compound; symmetry; method; result
ErPt₄In; F4̄3m; r2SCAN meta-GGA; "imaginary part of the interband dielectric function at 0.5 eV 98; imaginary part of the interband dielectric function at 0.75 eV 31; imaginary part of the interband dielectric function at 1 eV 29; imaginary part of the interband dielectric function at 1.25 eV 24; imaginary part of the interband dielectric function at 1.5 eV 33; imaginary part of the interband dielectric function at 2 eV 26"
NiPtGa6; C2/m; r2SCAN meta-GGA; "partial DOS of Ni 3d states at EF per eV and Ni atom 0.39; partial DOS of Pt 5d states at EF per eV and Pt atom 0.21; partial DOS of Ga 4s states at EF per eV and Ga atom 0.055; partial DOS of Ga 4p states at EF per eV and Ga atom 0.29"
CeNiGa; P6̄2m; r2SCAN meta-GGA; "volume-normalised absorption cross-section of a small spherical particle in water over 400–700 nm 12 μm²/μm³; volume-normalised absorption cross-section of a small spherical particle in water over 700–1350 nm 4.0 μm²/μm³"
Nb₈C₂N; C2/m; r2SCAN meta-GGA; "reflectance at a wavelength of 450 nm 54 %; reflectance at a wavelength of 550 nm 54 %; reflectance at a wavelength of 633 nm 55 %; reflectance at a wavelength of 650 nm 55 %"
hcp Pr; -; r2SCAN meta-GGA; enthalpy of formation 0.03 eV atom⁻¹
ZrSiTe; P4/nmm; r2SCAN+rVV10; "reflectance at a wavelength of 450 nm 42 %; reflectance at a wavelength of 550 nm 40 %; reflectance at a wavelength of 633 nm 38 %; reflectance at a wavelength of 650 nm 37 %"
Na₂YUTe₄; P2/m; r2SCAN+rVV10; magnetic moment per atom 0.38 Bohr magnetons per atom
CsSrScBr₆; P3̄1c; r2SCAN+rVV10; "shortest Sc–Br bond length 2.66 Å; shortest Sr–Br bond length 3.03 Å; shortest Cs–Br bond length 3.55 Å"
La2Ir3Ga5; Ibam; r2SCAN meta-GGA; "volume-normalised absorption cross-section of a small spherical particle in water over 400–700 nm 15 μm²/μm³; volume-normalised absorption cross-section of a small spherical particle in water over 700–1350 nm 6.0 μm²/μm³"
SrMgInGe2; I-4m2; r2SCAN meta-GGA; "ħω_p 4.53 eV; vF,rms 7.96 ×10⁵ m/s; ρλ 20.5 ×10⁻¹⁶ Ω m²; smallest principal plasma frequency 3.05 eV; maximum plasma frequency 6.56 eV; figure of merit ρλ along the optimal transport axis 10.2 ×10⁻¹⁶ Ω m²"
YZr₅; Amm2; r2SCAN meta-GGA; "bare intraband plasma frequency ħω_p 2.90 eV; smallest principal Drude plasma energy ħω_p 2.45 eV; energy of the lowest plasmon mode 9.33 eV; plasmonic figure of merit −ε′/ε″ at 633 nm 0.08; opaque-surface solar absorptance α_sol 38 %; VLT (10 nm film) 17 %"
Rb₃UNp₂S₆; C2/m; r2SCAN+rVV10; "average Bader volume of Rb 27.7 Å3; average Bader volume of U 21.6 Å3; average Bader volume of Np 21.5 Å3; average Bader volume of S 32.5 Å3"
NaTl₂GdF₆; I4/m; r2SCAN meta-GGA; "formation energy relative to the convex hull 58 meV/atom; E_coh 4.52 eV atom⁻¹; volumetric mass density 6.70 g/cm³; energy of formation including the spin-orbit interaction -3.030 eV atom⁻¹"
BaGd₂PdO₅; P4/mbm; r2SCAN meta-GGA; "G 65.2 GPa; Young modulus 170 GPa; Poisson's ratio 0.30; volumetric mass density 8.25 g/cm³; hydrostatic bulk modulus 141 GPa; Ranganathan–Ostoja-Starzewski anisotropy index 0.25"
BaCa₂V₂O₈; R3̄; GW (G0W0 from r2SCAN); "theoretical min. direct gap 6.23 eV; Z(VBM) 0.75; QP weight at the CBM 0.75; bandgap calculated with spin–orbit coupling (SOC) 6.15 eV; theoretical smallest same-k valence-to-conduction gap with SOC 6.23 eV"
Cs₃Cu₃Ta₂S₈; C2; r2SCAN+rVV10; "mean net atomic charge of Cs from Bader analysis 0.83 e; mean net atomic charge of Cu from Bader analysis 0.47 e; mean net atomic charge of Ta from Bader analysis 1.96 e; mean net atomic charge of S from Bader analysis -0.98 e"